Computed values

A (100)-oriented surface of LaRhAsO [P4/nmm, no. 129] (film thickness 6.1 Å) was studied in AM05 (remark: doubtful: it includes the strain energy of another functional's geometry), where its γ_surf equals 1.19 J/m^2.

Within PET-OMat-S (machine-learned potential), the (11-20) surface of Ga4BP5 [R3m] (5.6 Å film) is found to have a γ_surf of 0.61 J/m^2.

A (100)-oriented surface of barite-type potassium fluoborate (film thickness 4.3 Å) was studied in HISS (remark: doubtful: it includes the strain energy of another functional's geometry), where its γ_surf equals 0.14 J/m^2.

Within GGA-PBEsol, the (11-20) surface of hexagonal Gd2O3 [P-3m1] (3.7 Å film) is found to have a γ_surf of 1.16 J/m^2.

Within HISS, a (100)-oriented surface of MoCoP [Pnma, no. 62] (film thickness 8.6 Å) (remark: doubtful: it includes the strain energy of another functional's geometry) is found to have a γ_surf of 3.57 J/m^2.

Within GGA-PBEsol, a (110)-oriented surface of Zr2Sn [I4/mmm, no. 139] (film thickness 13.1 Å) is found to have a γ_surf of 1.49 J/m^2.

The (100) surface of BaAl2Ge2 [I4/mmm] (8.5 Å film) was studied in LDA (remark: doubtful: it includes the strain energy of another functional's geometry), where its γ_surf equals 0.88 J/m^2.

A (10-10)-oriented surface of Sc3FeIn3Ge2 [P-62m, no. 189] (film thickness 12.2 Å) was studied in HSE06 (remark: doubtful: it includes the strain energy of another functional's geometry), where its γ_surf equals 1.15 J/m^2.

Within r²SCAN, the (010) surface of HfWTi2O8 [Cmmm] (10.0 Å film) is found to have a γ_surf of 0.71 J/m^2.

The (11-20) surface of CdS [R3m] (6.2 Å film) was studied in GGA-PBEsol, where its γ_surf equals 0.44 J/m^2.

Within HSE06, the (010) surface of Cu4Al [P21/m] (8.3 Å film) (remark: doubtful: it includes the strain energy of another functional's geometry) is found to have a γ_surf of 1.35 J/m^2.

Within BEEF-vdW, a (010)-oriented surface of ZnTe (zinc telluride) [Pmmn, no. 59] (film thickness 13.2 Å) (remark: doubtful: it includes the strain energy of another functional's geometry) is found to have a γ_surf of 0.13 J/m^2. Experiment gives ZnTe (F-43m) a surface energy of 0.56 J/m² ((110) face, fracture energy, fracture experiments).

Within r²SCAN, a (11-20)-oriented surface of Cs2Y2S3Te [P3m1, no. 156] (film thickness 4.1 Å) is found to have a γ_surf of 0.34 J/m^2.

The (110) surface of TiIrO4 [I41md] (9.3 Å film) was studied in GGA-PBEsol, where its γ_surf equals 1.50 J/m^2.

Within HSEsol, a (100)-oriented surface of Co2Pt [C2/m, no. 12] (film thickness 15.4 Å) (remark: doubtful: it includes the strain energy of another functional's geometry) is found to have a γ_surf of 1.99 J/m^2.

A (11-20)-oriented surface of Ba3Au [R-3m, no. 166] (film thickness 13.8 Å) was studied in r²SCAN+D4+SOC, where its γ_surf equals 0.45 J/m^2.

A (001)-oriented surface of YSeO3F [P2_1/c, no. 14] (film thickness 7.0 Å) was studied in GGA-PBEsol, where its γ_surf equals 0.49 J/m^2.

A (100)-oriented surface of IrRh3 [I4/mmm, no. 139] (film thickness 9.5 Å) was studied in rev-vdW-DF2 (remark: doubtful: it includes the strain energy of another functional's geometry), where its γ_surf equals 2.97 J/m^2.

The (110) surface of PdCu4Zn5 [P4/mmm] (8.3 Å film) was studied in HSE06 (remark: doubtful: it includes the strain energy of another functional's geometry), where its γ_surf equals 1.21 J/m^2.

Within r²SCAN, a (111)-oriented surface of Mg3Ga [Pm-3m, no. 221] (film thickness 12.5 Å) is found to have a γ_surf of 0.60 J/m^2.

Within r²SCAN+SOC, a (11-20)-oriented surface of Ga3B2NP4 [R3m, no. 160] (film thickness 6.9 Å) (remark: doubtful: it includes the strain energy of another functional's geometry) is found to have a γ_surf of 0.76 J/m^2.

A (100)-oriented surface of ScZr2Ni2 [P4/mbm, no. 127] (film thickness 3.6 Å) was studied in MACE-MPA-0 (machine-learned potential), where its γ_surf equals 1.70 J/m^2.

Within GGA-PBEsol, the (001) surface of TiNi4P2 [P42/mnm] (5.3 Å film) is found to have a γ_surf of 2.26 J/m^2.

The (001) surface of La2CrO6 [C2/c] (4.0 Å film) was studied in r²SCAN+rVV10, where its γ_surf equals 0.94 J/m^2.

A (11-20)-oriented surface of BaSbAs [P3m1, no. 156] (film thickness 14.4 Å) was studied in rev-vdW-DF2 (remark: doubtful: it includes the strain energy of another functional's geometry), where its γ_surf equals 0.35 J/m^2.

The (010) surface of AgF2 [Pbcn] (15.9 Å film) was studied in r²SCAN, where its γ_surf equals 0.86 J/m^2.

The (10-10) surface of Hf2Si [P-62m] (12.5 Å film) was studied in r²SCAN+SOC, where its γ_surf equals 2.28 J/m^2.

Within HSEsol, the (010) surface of In2Al2PSb3 [Cm] (4.4 Å film) (remark: doubtful: it includes the strain energy of another functional's geometry) is found to have a γ_surf of 0.51 J/m^2.

A (100)-oriented surface of TaIrZn2 [I-4m2, no. 119] (film thickness 10.4 Å) was studied in PET-OMat-S (machine-learned potential), where its γ_surf equals 1.73 J/m^2.

A (101)-oriented surface of Hf4ZnGa [P4/mcc, no. 124] (film thickness 4.0 Å) was studied in HSE03 (remark: doubtful: it includes the strain energy of another functional's geometry), where its γ_surf equals 1.82 J/m^2.

Within GGA-PBEsol, a (0001)-oriented surface of Pt2AuSn4 [R-3m, no. 166] (film thickness 9.2 Å) is found to have a γ_surf of 0.91 J/m^2.

Within HISS, a (100)-oriented surface of ZrTiAs [I4/mmm, no. 139] (film thickness 7.5 Å) (remark: doubtful: it includes the strain energy of another functional's geometry) is found to have a γ_surf of 2.17 J/m^2.